Calculated properties

Compound, Symmetry, Functional, Remark, Energy of mixing from CrGe2Se3 and CrGe2S3 in the Immm structure [meV/atom]
CrGe₂Se₂S, #71, PET-OMat-S (machine-learned potential), doubtful: the cell and its end members may not have kept one structure, 10.35